DFT results

Crystal  Space group  Case  Theory  Remark  Result  measured
YIn₃Te₄  No. 97  -  GGA-PBE  -  density of electronic states g(E) within roughly 0.2 eV on either side of the Fermi level 0.438 states/eV per atom  -
zinc-blende InP  F-43m  -  DFT-LDA  doubtful  direction-averaged optical dielectric constant 12.49; isotropically averaged refractive index n(λ → ∞) 3.534  electronic permittivity = 9.61 (300 K), refractive index = 3.45 (zincblende, 298 K)
ordered Al₀.₅Ga₁.₅NSb  No. 8  -  MACE-MPA-0 (machine-learned potential)  without LO-TO splitting  top zone-centre optical mode 451 cm^-1  -
akimotoite (MgSiO₃)  -  -3% (0001) biaxial strain  HSE06@PBE  -  calculated band gap 8.76 eV  unstrained MgSiO3 (enstatite, Pbca): band gap = 8.8 eV (300 K, normal-incidence specular reflectance)
ordered Sn₀.₂₅Si₀.₇₅C  No. 215  -1% (111) biaxial strain  GFN1-xTB (tight binding)  doubtful  harmonic mean of the directional hole effective masses 1.069 m0  -
ordered CdSe₀.₅Te₀.₅  No. 160  -  GGA-PBE  -  volume 32.9 Å³/atom  -
HfSnS₂Te₂  No. 156  +1% (0001) biaxial strain  PBE+D3(BJ)  -  out-of-plane strain ε_⊥ for the (0001) orientation -0.766 %  -
TaReS₄  No. 187  -  LDA+SOC  -  density of electronic states g(E) within roughly 0.2 eV on either side of the Fermi level 0.742 states/eV per atom  -